{"formula": "α-Al2O3", "sg": "R-3c", "case": "Ga on Al's site next to interstitial H, in its lowest form at each charge", "xc": "DD-r2SCAN", "remark": "not checked against measurements", "lowest eigenvalue of the elastic dipole tensor in charge state -1, with the Fermi level at the VBM (positive for lattice expansion) [eV]": -2.7, "intermediate principal value of the elastic dipole tensor (positive = expansive) for charge state -1, Fermi level at the VBM [eV]": 21.8, "elastic dipole tensor, max. principal value (q = -1, E_F at VBM, > 0 for expansion) [eV]": 21.8}
{"formula": "amorphous 1:3:2 indium-gallium-zinc oxide", "case": "Zn atom (bonded to 4 O at 1.92 to 2.15 Å), defect-free, quenched sample 6", "xc": "LAK on r2SCAN geometries", "remark": "such values missed their lab check; a learned potential made the glass; the sign means little, as η is near 1", "⁶⁷Zn NQCC (C_Q) [MHz]": 24.1}